LiZn (space group P4₂/mmc, #131) was studied in MACE-MPA-0 (machine-learned potential), where its energy relative to the Fd-3m order equals 41.92 meV/atom. Within DFT-PBEsol, ScGaN2 (space group Imma) is found to have an energy relative to the Fd-3m order of 21.50 meV/atom.